Calculated properties

When aqueous [Cu(NH3)3]⁺ (trigonal planar, singlet) is calculated with ωB97M-V/SMD//B3LYP-D4 with no outer waters, the lowest Wiberg bond order from Cu to ammonia is 0.16 and the highest Wiberg bond order from Cu to ammonia is 0.19.
We ran ωB97M-V/SMD//B3LYP-D4 with no outer waters on aqueous [Cu(NH3)2(OH)(H2O)2]⁺ (square pyramidal, doublet) and found that its lowest Wiberg bond order from Cu to ammonia is 0.22, its highest Wiberg bond order from Cu to ammonia is 0.25, its Wiberg bond index (WBI) between Cu and the hydroxo ligand is 0.32, its lowest Cu–OH2 Wiberg bond index is 0.05 and its max. WBI(Cu–OH2) is 0.13.